DFT results

[LAK] C15 TiCo₂ (space group Fd3̄m), cobalt-site beryllium, x_Be = 25%: density of states N(E) averaged over approximately EF ± 0.4 eV = 0.910 states/eV per atom